Formula  Space group  System  Theory  Remark  Result  measured
beta-NaFeO2-type MgSiN2  -  B incorporated on the Si sublattice (BSi), 25% B  revPBE  -  total spin magnetic moment of the cell 0.998 Bohr magnetons; maximum local spin moment 0.095 Bohr magnetons  -
HgPb2Sn  Cm  -  r2SCAN  doubtful: it includes the strain energy of another functional's geometry  formation enthalpy 0.08 eV per atom  -
Mo4SSe7  P3m1  neutral Mo vacancy (VMo) (site 3 of 4), 36-atom cell  LAK  doubtful: the moment doesn't fit the electron count, so bands are partly filled on this k-mesh  computed energy separation between the highest filled and lowest empty states 0.000 eV  -
CdZnW2O8  P2  -  PBE  -  computed largest spacing between adjacent energy levels near the Fermi level 2.921 eV; computed energy separation between the highest filled and lowest empty states 2.921 eV  -
BaSi6  Cmcm  -  PW91  -  density of electronic states g(E) within roughly 0.4 eV on either side of the Fermi level 0.315 states/eV per atom  -
ZrTiTa12  R-3  -  PET-OMAD-S (machine-learned potential)  -  compression modulus 161 GPa  -
thortveitite-type In2Si2O7  -  Bi incorporated on the Si sublattice (BiSi), 1 in 6  PBEsol  -  total spin magnetic moment of the cell 1 Bohr magnetons; maximum local spin moment 0.229 Bohr magnetons  -
Au5Sb  R32  -  PBEsol  -  density of electronic states g(E) within roughly 0.4 eV on either side of the Fermi level 0.292 states/eV per atom  -
L12 CuPt3  Pm-3m  neutral Cu-on-Pt antisite, 32-atom cell  PBE  -  density of electronic states g(E) within roughly 0.4 eV on either side of the Fermi level 0.889 states/eV per atom  -
SnSi2  P-3m1  (11-20) slab, 8.3 Å film, hydrogen-capped  PBE  -  distance between the slab's top and bottom atomic planes, not counting H 6.411 angstrom; d_min (non-H atoms only) 2.356 angstrom  -
wurtzite AlN  P63mc  -  PBE+D3(BJ)  -  computed electronic band gap 4.36 eV  band gap = 6.0 eV (direct)
KSbP2S7  C2  neutral P vacancy (VP), 33-atom cell, from the pure elements  r²SCAN+rVV10  doubtful: it includes the strain energy of another functional's geometry  energy of formation 2.15 eV  -
HfTaN2  P-6m2  O incorporated on the N sublattice (ON), 1 in 18  LDA  -  substitutional energy -0.97 eV  -
2H-AlP  -  (11-20) slab, 17.4 Å film  PBEsol  -  conduction band minimum below the vacuum level 3.96 eV  -
Sn2PbGe8Si3  Cm  -  PBE  -  V/N 25.8 Å³ per atom  -
Ga2AlAs3  Cc  -  MACE-MPA-0 (machine-learned potential)  -  formation enthalpy -0.40 eV per atom  -
Ga2Al3Sb5  C2  (100) slab, 9.7 Å film  PBEsol  -  surface energy γ 0.81 J/m^2  -
Sn2Si2CGe3  Pmm2  Ga incorporated on the Sn sublattice (GaSn) (next to 2 C), 12.5% Ga  r2SCAN  -  density of electronic states g(E) within roughly 0.4 eV on either side of the Fermi level 0.131 states/eV per atom  -
LuSe  -  (110) slab, about 10 Å thick, with Pb for the outermost Lu  PBEsol  -  mean nearest-neighbor separation 2.785 angstrom; thickness t measured between outermost atomic centres 9.877 angstrom; nearest-neighbor distance between a substituted site and the rest of the film 2.948 angstrom  -
SnGeO4  Cmmm  (100) slab, 6.5 Å film  HSE06@PBE  -  ionisation energy 9.54 eV  -
SnSi7  P-43m  neutral Si vacancy (VSi) (next to 4 Si), 32-atom cell, Sn-rich  PBEsol  -  energy of formation 2.58 eV  -
MoGeSi  Cmmm  (010) slab, 8.1 Å film  PBE  -  density of electronic states g(E) within roughly 0.2 eV on either side of the Fermi level 0.454 states/eV per atom  -
Nb2CoCuSn2  P3m1  (11-20) slab, 8.7 Å film  PBE  doubtful: it includes the strain energy of another functional's geometry  surface energy γ 1.24 J/m^2  -
GaAlTe2  P3m1  sheet, 2 layers  r²SCAN+D3(BJ)  -  ionisation energy 5.43 eV  -